Simulation summary

Formula	Symmetry	Theory	Remark	Result
KTl2AgH4	Imm2	LAK	-	reciprocal of the direction-averaged inverse hole effective mass 0.541 m_0; median photon energy hν for optical transitions 3.959 eV
cubic CaHfIrGa	F-43m	HSE06	-	reciprocal of the direction-averaged inverse hole effective mass 0.483 m_0; Hill-averaged shear modulus G<sub>H</sub> 60.36 GPa; VRH Young's modulus 157.4 GPa; stiffness matrix element C11 194.2 GPa; stiffness matrix element C12 103.8 GPa; stiffness matrix element C44 73.26 GPa
orthorhombic Ca<sub>8</sub>BiAs<sub>3</sub>O<sub>2</sub>	Amm2	EV93	-	reciprocal of the direction-averaged inverse hole effective mass 0.331 m_0
monoclinic NaH<sub>2</sub>I	P2<sub>1</sub>/m	r2SCAN+D3(BJ)	doubtful	reciprocal of the direction-averaged inverse hole effective mass 1.287 m_0
Sr2AsBr	I41/amd	PBEsol	-	reciprocal of the direction-averaged inverse hole effective mass 0.497 m_0
orthorhombic CsRbCaH<sub>4</sub>	Cmcm	HSE06	-	reciprocal of the direction-averaged inverse hole effective mass 1.274 m_0; mixing enthalpy with respect to I4/mmm Cs<sub>2</sub>CaH<sub>4</sub> and I4/mmm Rb<sub>2</sub>CaH<sub>4</sub> 3.235 meV atom⁻¹
cubic TaPtAl	F-43m	WC	-	reciprocal of the direction-averaged inverse hole effective mass 0.195 m_0
orthorhombic Li<sub>2</sub>LaSbO<sub>4</sub>	Imma	PBEsol	-	reciprocal of the direction-averaged inverse hole effective mass 0.189 m_0
orthorhombic Cs<sub>2</sub>AgAuBr<sub>5</sub>Cl	Fmm2	PBEsol	-	reciprocal of the direction-averaged inverse hole effective mass 0.252 m_0; mixing enthalpy with respect to I4/mmm Cs<sub>2</sub>AgAuCl<sub>6</sub> and I4/mmm Cs<sub>2</sub>AgAuBr<sub>6</sub> 2.83 meV atom⁻¹
rhombohedral Ta<sub>2</sub>WMoO<sub>11</sub>	R3m	optB88-vdW	doubtful	reciprocal of the direction-averaged inverse hole effective mass 2.029 m_0
tetragonal Ca<sub>2</sub>AgInSe<sub>4</sub>	I-42m	PBEsol	doubtful	reciprocal of the direction-averaged inverse hole effective mass 3.982 m_0
orthorhombic Mg<sub>2</sub>Cd<sub>5</sub>HgS<sub>8</sub>	Fmm2	PBEsol+D3	-	reciprocal of the direction-averaged inverse hole effective mass 0.364 m_0